rev-vdW-DF2 with HSE06 band edges run on cubic ordered Mg₀.₂₅Zn₀.₇₅Se in P4̄3m, #215, germanium at the zinc position, ordered compound, μi set to the pure elements (remark: not checked against measurements) finished: defect formation energy with EF halfway between the VBM and CBM = 1.84 eV, q minimizing the formation energy E_f(q) at EF = Eg/2 above the VBM = 0.00 e
DFT-HSE06 run on tetragonal ordered Ga₀.₅Al₀.₅Sb in P4̄m2, #115, phosphorus at the antimony position, ordered compound, μi set to the pure elements (remark: not checked against measurements) finished: defect formation energy with EF halfway between the VBM and CBM = -0.38 eV, q minimizing the formation energy E_f(q) at EF = Eg/2 above the VBM = 0.00 e, defect formation energy at the valence band maximum (q = 0) = -0.38 eV
DFT-HSE06 run on tetragonal ordered AlSb₀.₅As₀.₅ in P4̄m2, #115, nickel at the aluminum position, ordered compound, μi set to the pure elements (remark: a hybrid suits this metal reservoir poorly; not checked against measurements) finished: defect formation energy with EF halfway between the VBM and CBM = 1.22 eV, q minimizing the formation energy E_f(q) at EF = Eg/2 above the VBM = -1 e, defect formation energy at the valence band maximum (q = 0) = 1.54 eV, defect formation energy at the valence band maximum (q = -1) = 1.89 eV
rev-vdW-DF2 with HSE06 band edges run on cubic ordered AlSb₀.₇₅As₀.₂₅ in P4̄3m, #215, silver in an interstitial position, ordered compound, μi set to the pure elements (remark: a lower state may be missing; not checked against measurements) finished: defect formation energy with EF halfway between the VBM and CBM = 1.10 eV, q minimizing the formation energy E_f(q) at EF = Eg/2 above the VBM = 1 e